{"formula": "WMoS2Se2", "sg": "P3m1", "case": "+1% uniaxial strain along [11-20]", "xc": "PBE+D3(BJ)", "lattice constant a [Å]": 3.217, "lattice constant c [Å]": 12.38, "density [g/cm³]": 7.464, "mean distance to the nearest neighbour [Å]": 2.446, "shortest distance from S to its first shell of neighbours [Å]": 2.401, "longest distance from S to its first shell of neighbours [Å]": 2.417}
{"formula": "GaInAsSb", "sg": "R3m", "xc": "PET-MAD-S 1.6 (machine-learned potential)", "volume [Å³ per atom]": 29}